First-principles data

Ga2SiSe (space group I-42d, tetragonal), gap: HSE06, wavelength: 2000, thickness: 500 | r2SCAN+rVV10 | calculated Kane energy of the transition across the least direct gap 10.12 eV
Sr2CeO4 (space group Pbam), gap: HSE06, wavelength: 589, thickness: 500 | r2SCAN+U | calculated Kane energy of the transition across the least direct gap 0.00 eV